Computed values

B82-Zr2Al (P63/mmc, no. 194); DFT (r2SCAN); unscreened free-carrier plasma energy ħω_p 3.87 eV; minimum Drude plasma frequency over polarization directions 3.46 eV; lowest plasmon frequency 15.60 eV; total solar absorptance of an opaque surface 46 %; luminous transmittance of a 10 nm thick film 22 %; energy width ΔE of the hyperbolic window 0.00 eV
Ti4V9Al11 (Cmmm); DFT (r2SCAN); minimum titanium–vanadium bond distance d_min 2.59 angstrom; smallest aluminum–aluminum separation d_min 2.68 angstrom; smallest vanadium–vanadium separation d_min 2.72 angstrom
CaSnGe2O6 (C2/c); r²SCAN + spin-orbit coupling; spin splitting of the valence band 0.00 meV; coefficient α of the SOC-induced valence-band spin splitting 0.00 eV Å; spin-orbit-induced spin splitting in the conduction band 0.00 meV; conduction-band spin-splitting coefficient α 0.00 eV Å
Al3 In2 Sn1 Sr5 (P-6m2, no. 187); DFT (r2SCAN); indium electric field gradient (Vzz) -4.36 ×10²¹ V/m²; indium electric field gradient (EFG) asymmetry parameter 0.00; magnitude of the In quadrupole coupling constant 81.4 MHz; highest In NQR frequency 13.6 MHz; aluminum electric field gradient (Vzz) 0.65 ×10²¹ V/m²; aluminum electric field gradient (EFG) asymmetry parameter 0.27